Relaxed structures from a DFT study of the etch step (*Si)(*SiH)SiI2 + I(g) → (*SiH)SiI3 + *Si• (I• breaking the Si-Si back bond; once the site has reacted with 1 HI) on Si(110), with one H on each top Si atom

They can include metastable forms and reference structures, such as a clean host or a free molecule. Learned potentials proposed many of the starting structures, and made any amorphous part.

A slab (H24I3Si60, net moment 1 μB), relaxed in r2SCAN+rVV10 with the first 24 atoms held:
87
Lattice="11.531 0 0 0 10.8715 0 0 0 25" pbc="T T F"
H 0 0.874 6
H 3.844 0.874 6
H 7.687 0.874 6
H 1.922 3.203 6
H 5.766 3.203 6
H 9.609 3.203 6
H 0 6.309 6
H 3.844 6.309 6
H 7.687 6.309 6
H 1.922 8.639 6
H 5.766 8.639 6
H 9.609 8.639 6
Si 0 0 7.214
Si 3.844 0 7.214
Si 7.687 0 7.214
Si 1.922 4.077 7.214
Si 5.766 4.077 7.214
Si 9.609 4.077 7.214
Si 0 5.436 7.214
Si 3.844 5.436 7.214
Si 7.687 5.436 7.214
Si 1.922 9.513 7.214
Si 5.766 9.513 7.214
Si 9.609 9.513 7.214
Si 0.018 1.369 9.112
Si 3.858 1.368 9.127
Si 7.668 1.37 9.131
Si 1.935 2.718 9.112
Si 9.609 2.698 9.109
Si 3.851 6.776 9.149
Si 7.672 6.782 9.121
Si 11.526 6.802 9.113
Si 1.931 8.146 9.126
Si 5.761 8.152 9.123
Si 9.592 8.157 9.128
Si 5.765 2.745 9.197
Si 0.021 0.017 11.023
Si 3.847 0.019 11.047
Si 1.924 4.058 11.03
Si 9.607 4.051 11.014
Si 7.69 5.399 11.022
Si 11.525 5.412 10.998
Si 1.943 9.518 11.034
Si 5.755 9.518 11.036
Si 9.602 9.602 10.989
Si 7.651 0.048 11.074
Si 3.847 5.407 11.082
Si 5.756 4.044 11.228
Si 7.801 6.87 12.815
Si 11.528 6.865 12.823
Si 1.893 2.707 12.949
Si 9.595 2.714 12.946
Si 1.956 8.121 12.92
Si 5.803 8.076 12.899
Si 9.66 8.262 12.87
Si 3.801 1.31 13.02
Si 11.513 1.345 12.958
Si 3.87 6.726 13.02
Si 7.656 1.369 13.052
Si 5.694 2.682 13.278
H 6.519 5.001 14.636
Si 11.492 5.573 14.721
Si 1.766 4.135 14.793
Si 9.665 4.145 14.79
Si 7.882 5.643 14.769
Si 5.802 9.461 14.75
Si 3.825 10.673 14.832
Si 1.876 9.415 14.855
Si 9.644 9.495 14.867
Si 0.021 10.849 14.871
Si 7.709 10.802 14.912
Si 3.712 5.44 15.031
Si 5.262 3.733 15.565
H 1.396 3.289 15.95
H 7.849 6.573 15.925
H 9.819 3.317 16.014
H 11.504 6.406 15.961
H 9.671 8.56 16.029
H 3.912 0.527 16.114
H 0.055 0.841 16.088
H 1.838 8.536 16.06
H 5.785 8.571 16.082
H 7.637 0.751 16.155
H 3.538 6.377 16.176
I 7.091 3.772 17.296
I 3.74 2.74 17.408
I 5.784 8.004 18.031

A slab (H24I3Si60, net moment 1 μB), relaxed in r2SCAN+rVV10 with the first 24 atoms held:
87
Lattice="11.531 0 0 0 10.8715 0 0 0 25" pbc="T T F"
H 0 0.874 6
H 3.844 0.874 6
H 7.687 0.874 6
H 1.922 3.203 6
H 5.766 3.203 6
H 9.609 3.203 6
H 0 6.309 6
H 3.844 6.309 6
H 7.687 6.309 6
H 1.922 8.639 6
H 5.766 8.639 6
H 9.609 8.639 6
Si 0 0 7.214
Si 3.844 0 7.214
Si 7.687 0 7.214
Si 1.922 4.077 7.214
Si 5.766 4.077 7.214
Si 9.609 4.077 7.214
Si 0 5.436 7.214
Si 3.844 5.436 7.214
Si 7.687 5.436 7.214
Si 1.922 9.513 7.214
Si 5.766 9.513 7.214
Si 9.609 9.513 7.214
Si 0.008 1.361 9.126
Si 3.843 1.357 9.132
Si 7.684 1.357 9.133
Si 1.928 2.721 9.122
Si 5.764 2.718 9.128
Si 9.61 2.713 9.125
Si 0 6.794 9.127
Si 7.684 6.8 9.12
Si 1.923 8.15 9.131
Si 5.76 8.153 9.127
Si 9.61 8.152 9.122
Si 3.844 6.788 9.151
Si 0.008 0 11.042
Si 1.923 4.086 11.034
Si 9.603 4.081 11.034
Si 7.687 5.443 11.032
Si 11.528 5.434 11.044
Si 5.751 9.51 11.045
Si 9.621 9.521 11.03
Si 7.681 10.858 11.046
Si 5.77 4.079 11.052
Si 3.851 5.432 11.093
Si 1.921 9.49 11.064
Si 3.832 10.867 11.051
Si 11.517 1.378 12.946
Si 1.915 2.725 12.935
Si 5.759 2.667 12.908
Si 9.582 2.716 12.943
Si 7.715 6.837 12.917
Si 9.642 8.169 12.943
Si 7.68 1.347 12.97
Si 3.827 1.361 12.975
Si 0.002 6.766 12.98
Si 3.89 6.769 13.048
Si 1.933 8.118 12.994
Si 5.78 8.17 12.975
Si 11.515 0.022 14.852
Si 1.831 4.024 14.873
Si 9.516 4.053 14.861
Si 11.447 5.37 14.879
Si 7.766 5.596 14.882
Si 1.887 9.535 14.868
Si 5.755 9.545 14.876
Si 9.618 9.522 14.861
Si 3.812 10.857 14.874
Si 7.695 10.855 14.881
H 6.418 5 15.079
Si 3.453 5.705 15.149
H 2.666 6.789 15.813
H 1.833 3.08 16.026
H 8.032 6.544 15.997
H 3.767 0.835 16.098
H 7.737 0.851 16.098
H 11.519 0.885 16.073
H 9.501 3.19 16.08
H 11.471 6.235 16.097
H 1.839 8.743 16.132
H 5.746 8.653 16.072
H 9.648 8.653 16.076
I 5.712 2.952 17.217
Si 4.501 5.092 17.191
I 5.876 6.752 18.373
I 2.502 4.841 18.632

A slab (H24I2Si60), relaxed in r2SCAN+rVV10 with the first 24 atoms held:
86
Lattice="11.531 0 0 0 10.8715 0 0 0 27.5" pbc="T T F"
H 0 0.874 6
H 3.844 0.874 6
H 7.687 0.874 6
H 1.922 3.203 6
H 5.766 3.203 6
H 9.609 3.203 6
H 0 6.309 6
H 3.844 6.309 6
H 7.687 6.309 6
H 1.922 8.639 6
H 5.766 8.639 6
H 9.609 8.639 6
Si 0 0 7.214
Si 3.844 0 7.214
Si 7.687 0 7.214
Si 1.922 4.077 7.214
Si 5.766 4.077 7.214
Si 9.609 4.077 7.214
Si 0 5.436 7.214
Si 3.844 5.436 7.214
Si 7.687 5.436 7.214
Si 1.922 9.513 7.214
Si 5.766 9.513 7.214
Si 9.609 9.513 7.214
Si 0.017 1.369 9.112
Si 3.858 1.368 9.127
Si 7.668 1.369 9.131
Si 1.935 2.718 9.113
Si 9.609 2.698 9.109
Si 3.852 6.777 9.149
Si 7.671 6.783 9.12
Si 11.526 6.801 9.113
Si 1.931 8.146 9.125
Si 5.761 8.154 9.126
Si 9.593 8.157 9.128
Si 5.765 2.744 9.195
Si 0.023 0.017 11.024
Si 3.849 0.02 11.045
Si 9.605 4.049 11.016
Si 1.926 4.057 11.034
Si 7.689 5.4 11.021
Si 11.525 5.407 10.997
Si 1.945 9.518 11.031
Si 5.754 9.516 11.042
Si 9.602 9.603 10.987
Si 7.649 0.046 11.07
Si 3.849 5.408 11.082
Si 5.756 4.044 11.225
Si 7.79 6.879 12.809
Si 11.526 6.863 12.817
Si 9.592 2.709 12.946
Si 1.954 8.116 12.914
Si 5.801 8.101 12.916
Si 9.659 8.26 12.867
Si 3.804 1.298 13.028
Si 11.515 1.348 12.958
Si 1.9 2.704 12.954
Si 3.878 6.733 13.016
Si 7.658 1.357 13.055
Si 5.698 2.672 13.267
H 6.523 4.998 14.639
Si 11.492 5.575 14.718
Si 1.769 4.14 14.795
Si 9.666 4.145 14.787
Si 7.886 5.648 14.756
Si 1.876 9.414 14.843
Si 5.803 9.405 14.837
Si 3.836 10.655 14.831
Si 9.643 9.499 14.859
Si 0.022 10.847 14.865
Si 7.695 10.788 14.911
Si 3.721 5.439 15.021
Si 5.272 3.729 15.544
H 7.85 6.573 15.916
H 1.4 3.303 15.959
H 9.809 3.325 16.018
H 11.501 6.407 15.959
H 1.827 8.53 16.046
H 5.791 8.517 16.04
H 9.681 8.561 16.021
H 3.868 0.518 16.111
H 0.059 0.834 16.087
H 7.663 0.753 16.147
H 3.578 6.367 16.18
I 7.084 3.796 17.308
I 3.749 2.733 17.401

A slab (H24I3Si60, net moment 1 μB), relaxed in r2SCAN+rVV10 with the first 24 atoms held:
87
Lattice="11.531 0 0 0 10.8715 0 0 0 25" pbc="T T F"
H 0 0.874 6
H 3.844 0.874 6
H 7.687 0.874 6
H 1.922 3.203 6
H 5.766 3.203 6
H 9.609 3.203 6
H 0 6.309 6
H 3.844 6.309 6
H 7.687 6.309 6
H 1.922 8.639 6
H 5.766 8.639 6
H 9.609 8.639 6
Si 0 0 7.214
Si 3.844 0 7.214
Si 7.687 0 7.214
Si 1.922 4.077 7.214
Si 5.766 4.077 7.214
Si 9.609 4.077 7.214
Si 0 5.436 7.214
Si 3.844 5.436 7.214
Si 7.687 5.436 7.214
Si 1.922 9.513 7.214
Si 5.766 9.513 7.214
Si 9.609 9.513 7.214
Si 0.008 1.361 9.126
Si 3.843 1.358 9.131
Si 7.685 1.357 9.132
Si 1.927 2.721 9.122
Si 5.765 2.719 9.128
Si 9.61 2.714 9.126
Si -0.001 6.794 9.127
Si 7.684 6.799 9.119
Si 1.922 8.149 9.131
Si 5.76 8.152 9.126
Si 9.61 8.152 9.123
Si 3.844 6.787 9.152
Si 1.923 4.087 11.033
Si 9.604 4.084 11.035
Si 7.688 5.447 11.034
Si 11.53 5.437 11.045
Si 5.751 9.51 11.042
Si 9.619 9.519 11.032
Si 0.008 10.869 11.042
Si 3.83 10.864 11.047
Si 7.682 10.859 11.045
Si 5.772 4.079 11.053
Si 3.852 5.432 11.096
Si 1.919 9.488 11.063
Si 11.518 1.374 12.947
Si 1.915 2.723 12.932
Si 5.753 2.661 12.902
Si 9.587 2.716 12.941
Si 7.717 6.84 12.923
Si 9.643 8.17 12.949
Si 3.824 1.357 12.968
Si 7.681 1.35 12.966
Si 0.005 6.77 12.983
Si 1.937 8.126 13.001
Si 5.781 8.172 12.974
Si 3.891 6.772 13.052
H 6.389 4.758 14.762
Si 7.684 5.496 14.82
Si 11.516 0.022 14.859
Si 1.83 4.022 14.871
Si 9.518 4.053 14.859
Si 11.447 5.374 14.88
Si 1.895 9.545 14.878
Si 9.616 9.523 14.865
Si 5.759 9.55 14.872
Si 3.821 10.869 14.877
Si 7.697 10.862 14.878
Si 3.448 5.709 15.154
H 2.646 6.787 15.811
H 1.831 3.075 16.02
H 7.698 6.348 16.04
H 3.795 0.86 16.093
H 7.733 0.858 16.094
H 11.516 0.89 16.076
H 9.505 3.187 16.076
H 11.477 6.236 16.1
H 9.632 8.644 16.075
H 1.85 8.75 16.14
H 5.754 8.659 16.067
Si 4.481 5.132 17.218
I 5.789 3.048 17.265
I 5.75 6.862 18.422
I 2.473 4.789 18.623

A slab (H24I3Si60, net moment 1 μB), relaxed in r2SCAN+rVV10 with the first 24 atoms held:
87
Lattice="11.531 0 0 0 10.8715 0 0 0 25" pbc="T T F"
H 0 0.874 6
H 3.844 0.874 6
H 7.687 0.874 6
H 1.922 3.203 6
H 5.766 3.203 6
H 9.609 3.203 6
H 0 6.309 6
H 3.844 6.309 6
H 7.687 6.309 6
H 1.922 8.639 6
H 5.766 8.639 6
H 9.609 8.639 6
Si 0 0 7.214
Si 3.844 0 7.214
Si 7.687 0 7.214
Si 1.922 4.077 7.214
Si 5.766 4.077 7.214
Si 9.609 4.077 7.214
Si 0 5.436 7.214
Si 3.844 5.436 7.214
Si 7.687 5.436 7.214
Si 1.922 9.513 7.214
Si 5.766 9.513 7.214
Si 9.609 9.513 7.214
Si 0.008 1.361 9.126
Si 3.843 1.357 9.132
Si 7.685 1.357 9.133
Si 1.928 2.721 9.123
Si 5.764 2.718 9.128
Si 9.61 2.712 9.125
Si 0 6.794 9.127
Si 7.684 6.8 9.12
Si 1.923 8.15 9.131
Si 5.76 8.153 9.127
Si 9.61 8.152 9.122
Si 3.844 6.788 9.151
Si 0.008 0 11.042
Si 1.923 4.086 11.034
Si 9.603 4.081 11.034
Si 7.687 5.442 11.032
Si 11.528 5.434 11.044
Si 5.751 9.51 11.045
Si 9.621 9.521 11.03
Si 7.681 10.858 11.046
Si 5.77 4.079 11.052
Si 3.851 5.432 11.093
Si 1.921 9.49 11.064
Si 3.833 10.867 11.051
Si 11.517 1.378 12.946
Si 1.916 2.725 12.935
Si 5.759 2.667 12.908
Si 9.582 2.716 12.943
Si 7.715 6.837 12.917
Si 9.642 8.169 12.943
Si 7.68 1.347 12.97
Si 3.827 1.361 12.975
Si 0.001 6.765 12.98
Si 3.89 6.769 13.048
Si 1.933 8.118 12.994
Si 5.78 8.17 12.975
Si 11.515 0.022 14.852
Si 1.832 4.024 14.874
Si 9.516 4.053 14.861
Si 11.447 5.37 14.879
Si 7.768 5.597 14.883
Si 1.886 9.535 14.868
Si 5.754 9.545 14.876
Si 9.618 9.522 14.861
Si 3.812 10.857 14.874
Si 7.695 10.855 14.881
H 6.42 5.003 15.083
Si 3.454 5.706 15.149
H 2.667 6.789 15.813
H 1.834 3.081 16.027
H 8.036 6.547 15.996
H 3.766 0.834 16.098
H 7.737 0.851 16.098
H 11.519 0.884 16.073
H 9.501 3.19 16.08
H 11.471 6.235 16.097
H 1.839 8.743 16.132
H 5.745 8.653 16.072
H 9.648 8.653 16.076
I 5.709 2.95 17.216
Si 4.501 5.093 17.191
I 5.88 6.751 18.372
I 2.503 4.844 18.632

A slab (H24I3Si60, net moment 1 μB), relaxed in r2SCAN+rVV10 with the first 24 atoms held:
87
Lattice="11.531 0 0 0 10.8715 0 0 0 25" pbc="T T F"
H 0 0.874 6
H 3.844 0.874 6
H 7.687 0.874 6
H 1.922 3.203 6
H 5.766 3.203 6
H 9.609 3.203 6
H 0 6.309 6
H 3.844 6.309 6
H 7.687 6.309 6
H 1.922 8.639 6
H 5.766 8.639 6
H 9.609 8.639 6
Si 0 0 7.214
Si 3.844 0 7.214
Si 7.687 0 7.214
Si 1.922 4.077 7.214
Si 5.766 4.077 7.214
Si 9.609 4.077 7.214
Si 0 5.436 7.214
Si 3.844 5.436 7.214
Si 7.687 5.436 7.214
Si 1.922 9.513 7.214
Si 5.766 9.513 7.214
Si 9.609 9.513 7.214
Si 0.008 1.36 9.126
Si 3.842 1.357 9.132
Si 7.685 1.357 9.132
Si 1.927 2.721 9.123
Si 5.764 2.716 9.127
Si 9.61 2.713 9.125
Si 0 6.795 9.127
Si 7.684 6.8 9.119
Si 1.923 8.151 9.132
Si 5.76 8.152 9.126
Si 9.61 8.153 9.123
Si 3.844 6.788 9.151
Si 0.008 0 11.042
Si 1.922 4.086 11.034
Si 9.604 4.082 11.034
Si 7.688 5.444 11.032
Si 11.528 5.435 11.045
Si 5.751 9.508 11.044
Si 9.621 9.52 11.033
Si 3.833 10.865 11.049
Si 7.681 10.857 11.044
Si 5.77 4.08 11.05
Si 3.85 5.432 11.093
Si 1.92 9.489 11.066
Si 11.517 1.375 12.948
Si 1.914 2.724 12.934
Si 5.757 2.659 12.898
Si 9.585 2.715 12.942
Si 7.715 6.838 12.918
Si 9.642 8.169 12.946
Si 7.683 1.345 12.969
Si 3.824 1.359 12.973
Si 0.002 6.766 12.982
Si 3.89 6.77 13.049
Si 1.934 8.12 12.998
Si 5.78 8.17 12.975
Si 11.515 0.021 14.856
Si 1.83 4.023 14.873
Si 9.516 4.051 14.86
Si 11.446 5.37 14.88
Si 7.74 5.564 14.863
Si 1.889 9.538 14.873
Si 5.755 9.546 14.874
Si 9.617 9.521 14.864
Si 3.814 10.86 14.875
Si 7.695 10.857 14.88
H 6.402 4.925 14.988
Si 3.448 5.708 15.15
H 2.654 6.789 15.809
H 1.833 3.078 16.025
H 7.931 6.486 16.015
H 3.776 0.843 16.095
H 7.734 0.855 16.095
H 11.518 0.886 16.075
H 9.501 3.188 16.079
H 11.471 6.233 16.099
H 9.64 8.649 16.077
H 1.845 8.746 16.137
H 5.748 8.655 16.07
I 5.72 2.981 17.236
Si 4.485 5.109 17.204
I 5.837 6.787 18.387
I 2.479 4.836 18.628
